Simulation summary

formula; case; functional; remark; transition-state level, with the zero of energy at the separated reactants [eV]; ΔETS, inhibited minus uninhibited surface, each at its best site [eV]
amorphous Si3N4 with surface densities of 4.3 NH2 and 4.3 NH per nm²; "reaction N-H* + HfCl4 → N-HfCl3* + HCl at a full inhibitor layer of butylamine (bound by BuNH2 → C4H11N*; 1.7 per nm²), less one molecule per cell,, 1.16 nm² supercell"; ωB97M-V//r2SCAN+rVV10; "not checked against measurements; from a constrained structure, not a true saddle; its edge-sharing tetrahedra may be unusually reactive; one patch of a glass that a learned potential made; the products lie above the transition state; the slab has a lower form"; -1.78; -0.46